Computed values

formula, case, functional, remark, result
interstitially dissolved S in the subsurface region of TiSi(210) terminated by Si and Ti, "axes b < c < a, 1.0 S atoms/nm², most stable site 2.15 to 4.3 Å deep", r²SCAN+rVV10 on rescaled rev-vdW-DF2 geometries, "the same calculation in rev-vdW-DF2 missed its lab check on pure metals; metastable, as a structure with a displaced host atom lies over 1 eV lower", "E_abs (S reference: H2S(g) − H2(g), exothermic if < 0) 2.43 eV; relative energy vs. surface S 4.47 eV"
subsurface interstitial O under the Rh(100) surface, "1.7 O atoms/nm², most stable site 2.15 to 4.3 Å deep", r²SCAN+rVV10 on rescaled rev-vdW-DF2 geometries, the same calculation in rev-vdW-DF2 missed its lab check on pure metals, "E_abs (O reference: H2O(g) − H2(g), exothermic if < 0) 3.46 eV; relative energy vs. surface O 3.32 eV"
B absorbed interstitially just under the Si-terminated NbSi2(10-12) surface, "B areal density 1.0 nm⁻², energetically preferred site in the top 2.15 Å of the solid", r²SCAN+rVV10 on rescaled rev-vdW-DF2 geometries, the same calculation in rev-vdW-DF2 missed its lab check on pure metals, solution energy of boron with respect to gaseous BH3 less 3/2 H2 (exothermic negative) -0.97 eV; relative energy vs. surface B 0.19 eV
N absorbed interstitially just under the Al-terminated NiAl(100) surface, "N areal density 1.5 nm⁻², energetically preferred site in the top 2.15 Å of the solid", r²SCAN+rVV10 on rescaled rev-vdW-DF2 geometries, the same calculation in rev-vdW-DF2 missed its lab check on pure metals; the clean slab may be magnetic, solution energy of nitrogen with respect to gaseous NH3 less 3/2 H2 (exothermic negative) 1.81 eV
subsurface S_i below the stepped Ru(10-15) surface, "S areal density 1.0 nm⁻², energetically preferred site in the top 2.15 Å of the solid", BEEF-vdW on rescaled rev-vdW-DF2 geometries, "the same calculation in rev-vdW-DF2 missed its lab check on pure metals; a host atom moved far off its site; metastable, as a structure with a displaced host atom lies lower", "E_abs (S reference: H2S(g) − H2(g), exothermic if < 0) 1.34 eV; relative energy vs. surface S 3.92 eV"